DFT results

Q: What does PET-OMAD-S (machine-learned potential) give for CuAg3 intermetallic (Pm-3m)?
A: The bulk modulus K is 124 GPa.